* MnVO(PO4) (P-1, no. 2): r2SCAN+U shifted to the HSE06 gap refractive index at 589 nm for light polarized at 20° to b 1.82, refractive index (589 nm, 37° from c) 1.89, 589 nm index of refraction with vibration direction approximately normal to (100) 1.94
* Zn4B2O7 (C2): r2SCAN conduction-band effective mass 0.49 mₑ
* Nb2MnRu (Fm-3m, no. 225), 99Ru Mössbauer effect: r2SCAN ruthenium isomer shift referenced to metallic ruthenium 0.24 mm/s, signed quadrupole coupling constant (QCC) of Ru -0.12 mm/s, V_zz(Ru) -1.59 ×10²¹ V/m², (V_xx − V_yy)/V_zz at the Ru site 0.00
* Na4RhPu3S8 (R-3m, no. 166): r2SCAN V/N 22.1 Å3/atom
* BaYF5 (P4/mmm, no. 123): r2SCAN shifted to the HSE06 gap n_o(589 nm) 1.59, n_c(589 nm) 1.57
* Y2BiSb (R-3m, no. 166): r2SCAN+rVV10 d_NN(Y–Sb) 3.10 angstrom, d_NN(Y–Bi) 3.14 angstrom
* C12H28N12O2 (P-1): r2SCAN+rVV10 energy above hull (E_hull) 260 meV per atom, E_coh 4.19 eV per atom, density 1.42 g/cc
* Rh8Pt2Sn (C2/m), 119Sn Mössbauer spectrum: r2SCAN Sn isomer shift relative to CaSnO3 or SnO2 1.24 mm/s, nuclear quadrupole splitting of Sn -0.13 mm/s, V_zz(Sn) 1.52 ×10²¹ V/m², (V_xx − V_yy)/V_zz at the Sn site 0.62
* Pt3Tl2 (P63/mmc): r2SCAN ħω_p 1.89 eV, root-mean-square Fermi velocity 5.59 ×10⁵ m/s, resistivity–mean free path product (ρλ) 82.3 ×10⁻¹⁶ Ω m², ħω_p,min 1.87 eV, maximum plasma energy ħω_p 1.93 eV, ρλ product along the best axis 76.8 ×10⁻¹⁶ Ω m²
* anti-Ruddlesden-Popper Sr4Sb2O: r2SCAN+rVV10 shifted to the HSE06 gap refractive index in the long-wavelength limit 2.69, clamped-ion dielectric permittivity ε(∞) 7.24, index of refraction at 589 nm 3.14, long-wavelength birefringence 0.081, optical birefringence at 589 nm 0.103, optical absorption edge at 1 μm⁻¹ (direct transitions only) 1.70 eV
* LaY2ScBi4 (P2/m, no. 10): r2SCAN+rVV10 volume-specific absorption cross-section σ_abs/V of a small sphere in H₂O (400–700 nm) 12 μm²/μm³, volume-specific absorption cross-section σ_abs/V of a small sphere in H₂O (700–1350 nm) 4.3 μm²/μm³
* TiRuSb (Pnma, no. 62): r2SCAN V_zz(Ti) 1.66 ×10²¹ V/m², (V_xx − V_yy)/V_zz at the Ti site 0.98, magnitude of C_Q(Ti) 9.90 MHz, max. NQR freq. (Ti) 1.90 MHz, V_zz(Ru) -4.06 ×10²¹ V/m², (V_xx − V_yy)/V_zz at the Ru site 0.81
* LaRhPt (Imma, no. 74): r2SCAN modulus of elasticity in shear 52.0 GPa, tensile modulus 140 GPa, transverse contraction ratio 0.35, density 12.6 g/cc, bulk modulus (K) 153 GPa, universal anisotropic index 0.32
* ZrMnAl (Imma, no. 74): r2SCAN mean atoms-in-molecules (AIM) charge on Zr 1.10 e, mean atoms-in-molecules (AIM) charge on Mn -0.83 e, mean atoms-in-molecules (AIM) charge on Al -0.27 e
* MnAu6In (C2/m, no. 12): r2SCAN ΔE_f -0.18 eV per atom
* LaPd2Al (P63/mmc, no. 194): r2SCAN ε_2 at 0.5 eV excluding the intraband (Drude) term 83, ε_2 at 0.75 eV excluding the intraband (Drude) term 43, ε_2 at 1 eV excluding the intraband (Drude) term 25, ε_2 at 1.25 eV excluding the intraband (Drude) term 13, ε_2 at 1.5 eV excluding the intraband (Drude) term 9.6, ε_2 at 2 eV excluding the intraband (Drude) term 9.3